Simulation summary

Task: estimate the r²SCAN+rVV10 result for the reaction N-H* + Hf(NMe2)4 → N-Hf(NMe2)3* + HNMe2 (Hf(NMe2)4 = tetrakis(dimethylamido)hafnium) at a full inhibitor layer of butyltrihydroxysilane (bound by Si(nBu)(OH)3 + NH2* → SiC4H11O3* + NH3; 3.4 per nm²) on amorphous Si3N4 with 4.3 NH2 and 4.3 NH per 100 Å² of surface (in-plane cell area 1.16 nm²) (remark: not checked against measurements; from a constrained structure, not a true saddle; its edge-sharing tetrahedra may be unusually reactive; one patch of a glass that a learned potential made; the slab has a lower form).
Answer: TS energy relative to separated reactants 5.96 eV, activation energy E_a referenced to the adsorbed state 6.76 eV and ΔE‡ shift of the TS level by the inhibitor (inhibited − uninhibited, best site on each) 6.87 eV

Q: What does ωB97M-V//r²SCAN+rVV10 give for the reaction [CH3S]* + Mo(CO)6 → [CH3S]Mo(CO)5* + CO at a full inhibitor layer of methanethiol (bound by MeSH + OH* → CH3S* + H2O; 4.5 per nm²), less one molecule per cell, on amorphous Al2O3 with 7.2 OH per 100 Å² of surface (in-plane cell area 1.11 nm²) (remark: not checked against measurements; an unconfirmed saddle; one patch of a glass that a learned potential made; the slab has a lower form)?
A: The TS energy relative to separated reactants is 0.30 eV and the activation energy E_a referenced to the adsorbed state is 1.09 eV.